Simulation summary

rVV10 predicts that Pd2Si (space group No. 71) (cell parameters taken from Cu2Si) has a density of states within about 0.2 eV of the Fermi energy of 0.476 states/eV per atom and a mean Fermi velocity ⟨vF⟩ of 6.881 10⁵ m/s.
DFT (PBEsol) predicts that Ti6Si2P (space group P-62m) (on the lattice of Ti6Ga2P) has a density of states within about 0.2 eV of the Fermi energy of 0.529 states/eV per atom.